Task: estimate the r2SCAN result for Fe3B (Pnma) (remark: doubtful).
Answer: volume 9.9 Å³ per atom

Task: estimate the PBEsol result for Hf2Zr3TiIn2 (Fmmm, #69).
Answer: volume 20.5 Å³ per atom

Task: estimate the r2SCAN result for InAl4PSb4 (I-4, #82).
Answer: volume 28.3 Å³ per atom

Q: What does r2SCAN give for MgSc2Pd3 (P4/mmm, #123)?
A: The volume is 17.2 Å³ per atom.

Task: estimate the r2SCAN result for CdHgZn2S3Se (Cm, #8).
Answer: volume 23.3 Å³ per atom

Task: estimate the PBEsol result for Ag2Zn2TeO6 (C2/m, #12).
Answer: volume 13.9 Å³ per atom

Task: estimate the r2SCAN result for CaCuSn (P-62m, #189).
Answer: volume 21.7 Å³ per atom

Q: What does r2SCAN give for Ba2SnTe3 (C2/c)?
A: The volume is 41.1 Å³ per atom.